{"compound": "hafnium", "space_group": "P6_3/mmc, hexagonal", "system": "P substituting for Hf at the I2 intrinsic stacking fault on (0001)", "method": "RPBE on r²SCAN geometries", "remark": "not checked against measurements", "segregation energy (on the site nearest the fault plane, negative if bound) [eV]": -0.385}
{"compound": "TiNCl3* → TiCl3* + N* on TiN(100) (N/Ti-terminated)", "method": "harmonic transition-state theory on r²SCAN+rVV10//rev-vdW-DF2", "remark": "the same calculation in rev-vdW-DF2 missed its lab check on barriers", "log10 of the forward rate constant in s⁻¹ (200 °C)": -16.1, "log10 of the forward rate constant in s⁻¹ (300 °C)": -11.0, "log10 of the forward rate constant in s⁻¹ (400 °C)": -7.4, "log10 of the backward rate constant in s⁻¹ (300 °C, per site at unit coverages)": 11.4}
{"compound": "CH2CH(ads) → C2H2(ads) + H(ads) on Al3Sc(111) with mixed Al/Sc termination", "method": "r²SCAN+rVV10//rev-vdW-DF2", "remark": "not checked against measurements", "reaction energy (each species adsorbed separately) [eV]": -0.30}
{"compound": "gaseous RhCl(PF3)2", "system": "name: chlorobis(trifluorophosphine)rhodium", "method": "ωB97X-D3(BJ)", "zero-point energy [eV]": 0.643}